First-principles data

| formula | method | work of separation per unit area [J/m²] | shortest film–substrate distance [angstrom] | potential step due to the interface dipole [eV] |
|---|---|---|---|---|
| MgSe(100) covered by AgSbF6(110) | r²SCAN+rVV10 | 0.59 | 1.85 | 1.42 |